compound; method; remark; activation barrier from the adsorbed reactant [eV]
Ta(NH)F* → TaF* + NH* on the N-terminated ε-TaN(10-11) surface; RPBE//rev-vdW-DF2; the saddle has no imaginary mode on a rigid slab; 0.86